crystal, symmetry, theory, bulk modulus K [GPa]
Co-Cu-Ni compound Co3CuNi, "Cm, no. 8", PBEsol, 221
Nb2Mo6CN7, P3m1, PBEsol, 368
Mg2Ge3O8, P63mc, PBEsol, 152
barium copper chromium arsenide BaCuCrAs2, "I-4m2, no. 119", PET-OMat-S (machine-learned potential), 54
ScInGaAl2N5, "C2221, no. 20", PET-MAD-S 1.6 (machine-learned potential), 176
barium rhodium gold nitride Ba2RhAuN, "P4/mmm, no. 123", PET-OMat-S (machine-learned potential), 59
CuAgSi4P6, "Cm, no. 8", r²SCAN, 99
strontium gallium silicide SrGa2Si2, "P-3m1, no. 164", PET-OMat-S (machine-learned potential), 49
V4Ru4Ir5, I4/m, PBEsol, 313
strontium yttrium platinum phosphide SrYPt2P2, "P-3m1, no. 164", PBEsol, 112
Co4Ni5, I4/mmm, MACE-MPA-0 (machine-learned potential), 220
hafnium titanium nitride Hf5TiN5, "C2/m, no. 12", PET-OMAD-S (machine-learned potential), 226
In-Sn compound In5Sn3, "P4/mmm, no. 123", PBEsol, 49
Cu-Pd-Au-Sn compound Cu2Pd4AuSn, "Amm2, no. 38", PET-MAD-S 1.6 (machine-learned potential), 138
Mn-Fe-Al compound Mn2Fe3Al4, "P-3m1, no. 164", PBEsol, 161
Rb-K-Li-Bi compound Rb3K2LiBi2, "R-3m, no. 166", rev-vdW-DF2, 11
Ga4AlAsSb4, "Cm, no. 8", PBEsol, 55
titanium vanadium oxide TiVO4, "Pmc21, no. 26", PBEsol, 41
In5P3As2, R-3m, PBEsol, 79
Cu8SnGe, P422, HSE06, 101
Sc-V-Fe compound ScVFe2, "P4/mmm, no. 123", PET-OMat-S (machine-learned potential), 154
Sr2HfPbO6, P21/c, PBEsol, 143
Ba2Au6Ge3, P-62m, PET-OMAD-S (machine-learned potential), 77
MnFeB8, P2/m, HSE06, 292
SnGe3C, "Cm, no. 8", PET-OMAD-S (machine-learned potential), 82
A15 Ti3Pt, -, PBEsol, 172
ordered Mo0.5W0.5Se3, "Amm2, no. 38", rVV10, 35
yttrium palladium germanide Y2PdGe, "P21/m, no. 11", PET-MAD-S 1.6 (machine-learned potential), 83
Sb3Te2Se2, "C2/m, no. 12", LDA, 38
BeZnSiGeAs4, I-4, PET-MAD-S 1.6 (machine-learned potential), 71
TiNb3Ni4, I4mm, PBEsol, 199
Fe-Pd compound Fe2Pd5, "C2/c, no. 15", PET-OMat-S (machine-learned potential), 145